## PbTe in F$\bar{4}$3m, keeping the HgTe lattice
DFT (PBEsol) results
density of states within about 0.2 eV of the Fermi energy: 0.294 states/eV per atom
average band velocity magnitude at E$_{F}$: 5.219 10⁵ m/s
elastic stiffness c11: 51.86 GPa
elastic stiffness c12: 91.30 GPa
elastic stiffness c44: -50.24 GPa

## Sr$_{2}$MgTe$_{3}$ in P$\bar{3}$m1, P3m1 ordering, 33% unlike pairs
SevenNet-0 (machine-learned potential) results
volume: 34 Å3/atom

## Al4B2P5Sb in P3m1
PET-OMat-S (machine-learned potential) results
arithmetic mean of the Voigt and Reuss shear moduli: 36.98 GPa
VRH-averaged elastic modulus E: 96.66 GPa
elastic stiffness c11: 123.3 GPa
elastic stiffness c12: 46.64 GPa
elastic stiffness c13: 60.77 GPa
elastic stiffness c33: 189.5 GPa

## CdCoC$_{4}$N$_{4}$Se$_{4}$ in I$\bar{4}$
MACE-MPA-0 (machine-learned potential) results
remark: doubtful: it relaxed to a cell whose proportions differ from the given one's by over 8%
elastic stiffness c44: 2.50 GPa
ν (Hill average): 0.207
longitudinal sound velocity v$_{l}$ (polycrystalline): 1.644 km s⁻¹
polycrystalline transverse sound velocity: 0.999 km s⁻¹
Θ$_{D}$ (elastic): 110.8 K